First-principles data

| formula | space group | case | theory | remark | result |
|---|---|---|---|---|---|
| RhLiSe2 | P-3m1 | P = 4 GPa | LDA+SOC | - | computed electronic band gap 0.19 eV |
| FeGe2 | P4_2/mnm | - | SevenNet-l3i5 (machine-learned potential) | - | lowest optical phonon frequency at Γ (imaginary shown as negative) 32.03 cm^-1 |
| Ni7VGe2 | I4/mmm | - | r2SCAN | - | V/N 12.3 Å^3/atom |
| Sn3GaIn2Ag2 | C222 | (100)-plane biaxial strain: -1% | r2SCAN | - | calculated density 7.801 g cm⁻³ |
| Cu2MoSe4 | I-42m | - | rev-vdW-DF2 | - | median energy of optical transitions 3.028 eV; reciprocal of the direction-averaged inverse hole effective mass 0.688 m0; VRH shear modulus G 18.94 GPa; modulus of elasticity (Hill average) 46.67 GPa; elastic tensor component C11 95.51 GPa |
| Fr2AsOF5 | I4mm | [110] axis strained uniaxially by -0.8% | MVS | - | m_e* 0.69 m0 |
| C6H2B2Cl2Se4 | P-1 | P = 2 GPa | optB88-vdW | doubtful | reciprocal of the direction-averaged inverse hole effective mass 2.257 m0 |
| MoKCs2Cl6 | Fm-3m | - | HSE06 | - | compression modulus 18 GPa |
| Sn4Ni | P3_121 | - | HSE06 | - | E_form -0.02 eV per atom |
| C38H22 | P2_1/c | - | LDA | doubtful: the result may have an error that comes from the set-up or the analysis | m_e* 3.20 m0 |
| MnAl4CuSe8 | R3m | - | PET-OMat-S (machine-learned potential) | - | V/N 21.4 Å^3/atom |
| Al5CoTi2 | C2/m | - | r2SCAN | - | DOS within ~0.2 eV of E_F 0.577 states/eV per atom; VRH shear modulus G 67.36 GPa; modulus of elasticity (Hill average) 171.2 GPa; Poisson's ratio (Voigt–Reuss–Hill average) 0.271; v_L (polycrystal) 7.297 km s⁻¹; v_t (polycrystal) 4.090 km s⁻¹ |